Simulation summary

K2RuTaO6 (Fm-3m, no. 225) by DFT-r2SCAN -> magnetisation 0.00 T
hexagonal Mn5Ge3 (P63/mcm), (10-10) surface by DFT-PBEsol -> surface energy 1.92 J/m²